DFT (PBE) run on Pd1 Pt1 Te4 [P2/m], neutral Te vacancy (V_Te) (next to 2 Pd and 1 Pt), relative to the pure elements, supercell of 24 atoms (remark: doubtful: it includes the strain energy of another functional's geometry) finished: formation energy E_f = 1.22 eV
DFT (PBEsol) run on Cd3HgSTe2Se [Cm], neutral Se vacancy, 32-atom cell, from the pure elements finished: formation energy E_f = 2.01 eV